Simulation summary

Q: What does r²SCAN give for the (010) face of Er₂FeCo₂ in Cmce, orthorhombic?
A: The surface formation energy is 1.39 J/m^2.

Task: estimate the r²SCAN result for the (111) face of MgPd₂In₃ in Cmcm, orthorhombic.
Answer: surface formation energy 0.95 J/m^2

Q: What does r²SCAN give for the (021) face of HfO₂ in Pbcn, orthorhombic?
A: The surface formation energy is 1.61 J/m^2.

Task: estimate the r²SCAN result for the (10-10) face of LuPtP in P-6m2, hexagonal.
Answer: surface formation energy 1.63 J/m^2

Q: What does r2SCAN+rVV10 give for the (11-20) face of Hg₃In₂Se₅S in R3, rhombohedral?
A: The surface formation energy is 0.37 J/m^2.

Q: What does r2SCAN+rVV10 give for the (-111) face of Sr₈P₅F in P1, triclinic?
A: The surface formation energy is 0.71 J/m^2.

Task: estimate the r2SCAN+U result for the (10-1) face of Ca₂TaMoO₆ in P2₁/m, monoclinic.
Answer: surface formation energy 1.36 J/m^2

Q: What does r2SCAN+U give for the (100) face of Ruddlesden-Popper Sr₃Fe₂O₆?
A: The surface formation energy is 0.96 J/m^2.

Q: What does r²SCAN give for the (11-1) surface of HfZr3O8 in P1?
A: The surface formation energy is 1.37 J/m^2.

Task: estimate the r2SCAN+rVV10 result for the (331) face of half-Heusler NbCoSb.
Answer: surface formation energy 1.47 J/m^2

Task: estimate the r²SCAN result for the (110) face of Ba₇VO₂(O₂)₇ in Cm, monoclinic (remark: perhaps lowered by a distortion).
Answer: surface formation energy 0.28 J/m^2

Q: What does r²SCAN give for the (21-30) face of LiIrGa in P6₃/mmc, hexagonal?
A: The surface formation energy is 1.27 J/m^2.

Task: estimate the r²SCAN result for the (015) surface of WIr2 in Immm.
Answer: surface formation energy 2.90 J/m^2

Task: estimate the r²SCAN result for the (010) face of TmAuW₂O₈ in P2/c, monoclinic.
Answer: surface formation energy 0.15 J/m^2

Q: What does r²SCAN give for the (10-1) surface of Sr2YSbO6 in P21/c?
A: The surface formation energy is 1.36 J/m^2.

Task: estimate the r²SCAN result for the (0001) face of Sm₆NpO₁₂ in R-3, rhombohedral.
Answer: surface formation energy 0.86 J/m^2